{"formula": "diamond (C)", "case": "complex formed by a substitutional Al atom and a substitutional Sn atom (AlC–SnC), charge 0, spin 1/2, about Cs symmetry, nucleus: C with 4 C at 1.52 to 1.55 Å, 4.19 Å from the atom with the most spin", "xc": "HSE", "isotropic ¹³C hyperfine coupling a [MHz]": 14.3, "axial ¹³C hyperfine coupling b (A∥ = a + 2b) [MHz]": 1.17, "net spin on the atom (in its Voronoi cell) [electrons]": 0.010, "net s spin on the atom (in its PAW sphere) [electrons]": 0.002, "net p spin on the atom (in its PAW sphere) [electrons]": 0.004}
{"formula": "4H-SiC", "sg": "P6₃mc", "case": "complex formed by B incorporated on the C sublattice and Mg incorporated on the Si sublattice (BC–MgSi), 4H polytype, charge 0, spin 1/2, on the hexagonal site of Si and the quasi-cubic site of C, about C1 symmetry, nucleus: C with 4 Si at 1.88 to 1.89 Å, 2.9 Å from the atom with the most spin", "xc": "DD-PBE0 on HSE06 geometries", "remark": "this charge is never the stable one", "isotropic ¹³C hyperfine coupling a [MHz]": 9.88, "axial ¹³C hyperfine coupling b (A∥ = a + 2b) [MHz]": 6.35, "net spin on the atom (in its Voronoi cell) [electrons]": 0.057}
{"formula": "α-Al₂O₃", "sg": "R3̄c", "case": "complex formed by C incorporated on the O sublattice and Mg incorporated on the Al sublattice (CO–MgAl), charge -1, spin 1, about C1 symmetry, nucleus: C with 3 Al at 1.90 to 2.07 Å and 1 Mg at 2.20 Å, part of the defect and with the most spin", "xc": "PBEsol on HSE06 geometries", "isotropic ¹³C hyperfine coupling a [MHz]": 27.0, "axial ¹³C hyperfine coupling b (A∥ = a + 2b) [MHz]": -33.2, "net spin on the atom (in its Voronoi cell) [electrons]": 1.403}
{"formula": "wurtzite AlN", "sg": "P63mc", "case": "C on N's site next to C on N's site, charge +3, spin 1/2, about Cs symmetry, nucleus: C with 1 C at 1.34 Å and 2 Al at 2.05 to 2.24 Å, part of the defect and with the most spin", "xc": "PBEsol on HSE06 geometries", "isotropic ¹³C hyperfine coupling a [MHz]": 16.9, "axial ¹³C hyperfine coupling b (A∥ = a + 2b) [MHz]": 27.6, "net spin on the atom (in its Voronoi cell) [electrons]": 0.306}
{"formula": "beta-Ga₂O₃", "case": "complex formed by C incorporated on the O sublattice and Fe incorporated on the Ga sublattice (CO–FeGa), charge +1, spin 2, on the Ga site with 6 O at a mean 2.00 Å and the O site with 3 Ga at a mean 1.87 Å, about Cs symmetry, nucleus: C with 1 O at 1.44 Å, 2 Ga at 1.99 Å and 1 Fe at 2.09 Å, part of the defect, 2.09 Å from the atom with the most spin", "xc": "DD-PBE0 on HSE06 geometries", "remark": "may be spin-contaminated", "isotropic ¹³C hyperfine coupling a [MHz]": -10.9, "axial ¹³C hyperfine coupling b (A∥ = a + 2b) [MHz]": -9.94, "net spin on the atom (in its Voronoi cell) [electrons]": -0.418}